Simulation summary

* tetragonal SnCuAu₂ (P4/mmm): HSE06 formation energy -0.02 eV per atom
* Sc3InO6 (P-3m1): LDA (remark: doubtful: it includes the strain energy of another functional's geometry) formation energy -3.30 eV per atom
* rhombohedral Cd₄MgSSe₄ (R3m): LDA formation energy -0.68 eV per atom
* tetragonal GaPtZr₄ (I422): HSE06 formation energy -0.65 eV per atom
* monoclinic NbTaSnS₆ (Cm): SevenNet-0 (machine-learned potential) formation energy -0.71 eV per atom
* YAlF6 (Fm-3m): SevenNet-0 (machine-learned potential) formation energy -3.81 eV per atom
* tetragonal AuHfSc₂ (P4/mmm): PBEsol formation energy -0.39 eV per atom
* MoAgPt (I4mm): r²SCAN formation energy 0.05 eV per atom
* Mg4CdTe5 (R3m): PBEsol formation energy -0.73 eV per atom
* BaAl2PtAu (I4mm): HSE06 formation energy -0.81 eV per atom
* W2Nb2Si3Ge (Pm): mBEEF (remark: doubtful: it includes the strain energy of another functional's geometry) formation energy -0.08 eV per atom
* cubic GaNiRhSc (F4̄3m): r²SCAN formation energy -0.75 eV per atom
* Rb2LaBiTeS3 (Pm): PET-OMAD-S (machine-learned potential) formation energy -1.21 eV per atom
* TaWV2Ge2 (P4mm): r²SCAN formation energy -0.20 eV per atom
* Na2LiH3I2ClBr3 (P1): PBEsol+D3 (remark: doubtful: it includes the strain energy of another functional's geometry) formation energy -1.01 eV per atom
* rhombohedral ZnMgSe₂ (R3m): optB88-vdW (remark: doubtful: it includes the strain energy of another functional's geometry) formation energy -1.02 eV per atom